Formula, Symmetry, Theory, E_f [eV per atom]
Zn2OS, I-42d, MACE-MPA-0 (machine-learned potential), -1.13